Computed values

formula, symmetry, case, theory, G_VRH [GPa], Young's modulus (Voigt–Reuss–Hill average) [GPa], second-order elastic constant C11 [GPa], second-order elastic constant C12 [GPa], second-order elastic constant C13 [GPa]
LaSc₂S₄I, "P4/mmm, No. 123", fixed LaSc₂S₄Br cell, r2SCAN meta-GGA, 15.81, 43.75, 105.8, 62.49, 40.05